## TiSi (Pnma), Cu on Ti's site
DFT-PBEsol results
remark: not checked against measurements
formation energy above that of the most favorable Cu site, at the Ti-rich extreme where the formation energy of a native defect falls to zero: 4.44 eV
formation energy above that of the most favorable Cu site, at the Si-rich extreme where the formation energy of a native defect falls to zero: 0.00 eV
formation energy relative to the most stable Cu site, at the midpoint of the chemical potential range: 1.11 eV

## NiAl (Pm-3m), Cu on Ni's site
DFT-PBEsol results
remark: not checked against measurements
formation energy above that of the most favorable Cu site, at the Ni-rich extreme where the formation energy of a native defect falls to zero: 0.75 eV
formation energy above that of the most favorable Cu site, at the Al-rich extreme where the formation energy of a native defect falls to zero: 0.00 eV
formation energy relative to the most stable Cu site, at the midpoint of the chemical potential range: 0.00 eV

## NiSi (Pnma), copper substituting for silicon
DFT-PBEsol results
remark: not checked against measurements
formation energy above that of the most favorable Cu site, at the Ni-rich extreme where the formation energy of a native defect falls to zero: 0.00 eV
formation energy above that of the most favorable Cu site, at the Si-rich extreme where the formation energy of a native defect falls to zero: 2.58 eV
formation energy relative to the most stable Cu site, at the midpoint of the chemical potential range: 0.51 eV

## Al$_{3}$Ti (I4/mmm), copper substituting for aluminum, Al(4d) site in the D0_22 phase
RPBE results
remark: not checked against measurements
formation energy above that of the most favorable Cu site, at the Al-rich extreme where the formation energy of a native defect falls to zero: 0.97 eV
formation energy above that of the most favorable Cu site, at the Ti-rich extreme where the formation energy of a native defect falls to zero: 0.00 eV
formation energy relative to the most stable Cu site, at the midpoint of the chemical potential range: 0.00 eV